Simulation summary

crystal & symmetry & case & functional & remark & result \\
\hline
tetragonal Ba3 Hf2 O7 & I4/mmm & Hf vacancy (V$_\text{Hf}$), growth conditions most conducive to defect formation & r²SCAN with HSE06 band edges & - & energy of defect formation with the Fermi level at the gap centre 1.46 eV \\
tetragonal Fe3 Mn1 Zr4 & P4/mmm & - & DFT (r2SCAN) & - & mean atomic spin moment of manganese including its induced spin density 2.76 Bohr magnetons \\
orthorhombic Au1 La1 S3 Sr1 & Cmcm & - & r²SCAN with spin–orbit coupling & - & S$_{undoped}$(900 K) with DOS scattering -1039 uV/K \\
rhombohedral Cu3 Hf3 S8 & R$\bar{3}$m & - & hybrid DFT (HSE06) & - & computed energy band gap 0.8 eV \\
trigonal Ca1 Sr2 & P$\bar{3}$m1 & - & DFT (r2SCAN) & - & worst-axis resistivity scaling figure of merit ρ$_0$ × λ 226 ×10⁻¹⁶ Ω m²; degree of transport spin polarisation 52 % \\
monoclinic Ba1 Mo1 O6 Se1 & P2$_1$/c & La-for-Ba substitution (La$_\text{Ba}$), growth conditions most conducive to defect formation & r²SCAN with HSE06 band edges & further charges may be stable & energy of defect formation with the Fermi level at the gap centre 0.94 eV \\
tetragonal Ag2 Ce1 La1 Sb4 & P4mm & - & r²SCAN+rVV10 & - & zz component of the La electric-field-gradient tensor in its principal axis system 3.57 ×10²¹ V/m²; La-site field-gradient asymmetry parameter 0.00; magnitude of C$_Q$(La) 17.8 MHz; highest nuclear quadrupole resonance frequency of lanthanum 3.81 MHz; zz component of the Ag electric-field-gradient tensor in its principal axis system 0.78 ×10²¹ V/m²; Ag-site field-gradient asymmetry parameter 0.97 \\
orthorhombic Hf2 Ir1 Ru1 & Cmcm & - & DFT (r2SCAN) & - & zz component of the Ir electric-field-gradient tensor in its principal axis system 18.3 ×10²¹ V/m²; Ir-site field-gradient asymmetry parameter 0.41 \\
cubic As3 Ga4 Sb1 & P$\bar{4}$3m & antisite As on the Ga sublattice (As$_\text{Ga}$) & hybrid DFT (HSE06) & further charges may be stable & zero-phonon line (ZPL) for hole capture at q = 0 0.57 eV; lattice relaxation energy for hole capture by the 0 charge state 0.15 eV; avg. phonon energy (h⁺ capture at q = 0) 22 meV; luminescence band maximum for radiative capture of a hole by the defect with charge 0 0.42 eV; emission FWHM at 300 K for hole capture in charge state 0 0.21 eV \\
LaSn & Cmcm & - & DFT (r2SCAN) & - & d$_{NN}$(Sn–Sn) 2.99 Å; nearest-neighbour La–Sn distance 3.32 Å \\
YBO2Se & Cmc21 & at 300 K & DFT (r2SCAN) & - & κ$_L$ along a in a single 100 nm grain 2.8 W/m·K; grain-interior phonon thermal conductivity parallel to b at 100 nm grain size 1.4 W/m·K; phonon thermal conductivity in the c direction inside one 100 nm grain 8.0 W/m·K \\
monoclinic Ag4 K2 S3 & C2/m & interstitial H (H$_\text{i}$) & DD-RSH-CAM & - & (−1/+1) defect level above the top of the valence band 1.15 eV; (−1/+1) defect level below the bottom of the conduction band 0.14 eV \\
clinopyroxene MgGeO3 & C2/c & Fe on Mg's site, site 4e at 0 0.09 0.25, in the growth that favours it most & r²SCAN with HSE06 band edges & - & energy of defect formation with the Fermi level at the gap centre -0.29 eV \\
cubic Si(111)/cubic K$_2$PdCl$_6$(111) & - & - & r²SCAN+rVV10 & - & work of separation 1.53 J m⁻²; interface dipole potential -1.58 eV \\
cubic C(100)/orthorhombic BaTiO$_3$(100) & - & - & r²SCAN+rVV10 & - & interface dipole potential 1.52 eV \\
trigonal Ba1 O6 Os1 Te1 & P312 & - & DFT (r2SCAN) & - & magnitude of C$_Q$(Os) 471 MHz; highest nuclear quadrupole resonance frequency of osmium 236 MHz \\